First-principles data

DFT (LDA) gives Re2SSeTe2 (#156) an electronic DOS in a window of about ±0.4 eV centered on the Fermi energy of 0.851 states/eV per atom.

DFT-r2SCAN gives Al$_2$CuIr$_2$MnZr$_2$ (P$\bar{4}$m2) a ΔH$_f$ of -0.7 eV per atom.

PET-OMat-S (machine-learned potential) gives KRuO3 (Pm-3m) an incompressibility of 159 GPa.

DFT-HSE06 gives AlNiTi$_6$ (Pm$\bar{3}$) an electronic DOS in a window of about ±0.2 eV centered on the Fermi energy of 0.771 states/eV per atom.

DFT-HSE06 gives cadmium disulfate (P$\bar{1}$) (on the lattice of MgS2O7) a computed smallest valence-to-conduction band gap at the same k-point of 6.702 eV.

DFT-r2SCAN predicts that AlNiBa$_2$ (R3m) has an average volume per atom of 37 Å3/atom.

DFT-HSE06 predicts that Cu$_3$AsS$_3$Se (Cm) (-0.75% biaxial strain in the (010) plane) (remark: doubtful) has a computed E$_{gap}$ of 0.5 eV.

DFT-PBEsol predicts that Co$_5$WTa$_2$ (Pmmm) (at 8 GPa) has an electronic DOS in a window of about ±0.2 eV centered on the Fermi energy of 0.933 states/eV per atom.

BEEF-vdW gives SnCd$_2$MgO$_4$ (Imm2) (at 15 GPa) a computed E$_{gap}$ of 0.0 eV.

DFT-PBEsol predicts that Nb4CdC2As (P-6m2) has an average volume per atom of 15 Å3/atom.

DFT-HSE06 predicts that ZnRuY$_2$C (P4/mmm) (-1% biaxial strain in the (100) plane) has an average volume per atom of 19 Å3/atom.

HSE06+D3(BJ) predicts that NbW3S3Se5 (P3m1) (at 1 GPa) has an electronic DOS in a window of about ±0.4 eV centered on the Fermi energy of 0.165 states/eV per atom.

DFT-r2SCAN gives Zn$_6$NiMn (I4/mmm) an electronic DOS in a window of about ±0.4 eV centered on the Fermi energy of 0.336 states/eV per atom and a maximum local spin moment of 3.375 μB.

HSE06+D3(BJ) predicts that C$_7$H$_8$S (P2$_1$) (+3.6% biaxial strain in the (010) plane) has a computed E$_{gap}$ of 4.7 eV.

SCAN+rVV10 gives NpCuPO (P4/nmm) a magnetization M of 0.8 μB/atom.

TASK gives AgNaTe (Cmme) (remark: doubtful) an electron band mass of 0.36 m_e.

DFT-PBEsol predicts that In8AlGaAs10 (Cm) (+2% uniaxial strain along [010], other dimensions held) has a computed E$_{gap}$ of 0.0 eV.

HSE06+D3(BJ) predicts that GaBNAs (Cmm2) has a computed E$_{gap}$ of 1.0 eV.

MACE-MPA-0 (machine-learned potential) gives MoCr$_2$WHf$_2$ (C2/m) a lowest zone-center optical phonon frequency (negative if imaginary) of 102.4 cm-1.

rev-vdW-DF2 predicts that Ti$_2$AsPSe$_8$ (C2/m) (-2.4% biaxial strain in the (001) plane) has an electronic DOS in a window of about ±0.4 eV centered on the Fermi energy of 0.390 states/eV per atom, a strain energy of 7.258 meV per atom and a mean biaxial stress (tension positive) of -2.314 GPa.

PET-OMat-S (machine-learned potential) predicts that AgLa$_4$S$_7$ (C2/m) (-1.2% biaxial strain in the (010) plane) has a strain energy of 2.219 meV per atom and a mean biaxial stress (tension positive) of -1.179 GPa.

MS-PBEl gives BiRuCa$_2$O$_6$ (C2/m) a maximum local spin moment of 2.005 μB.

DFT-PBEsol gives D019 SnTi$_3$ (P6$_3$/mmc) (-1% biaxial strain in the (0001) plane) (remark: doubtful: the average over energy may be far from the value at the Fermi level itself, and can even change the other way) an electronic DOS in a window of about ±0.2 eV centered on the Fermi energy of 1.067 states/eV per atom.

DFT-PBEsol gives RhLuLiSb (F$\bar{4}$3m) an electron band mass of 0.35 m_e.